When IrOs₂P₆ (Pnnm, orthorhombic) is calculated with DFT-r2SCAN, the B_0 is 211 GPa.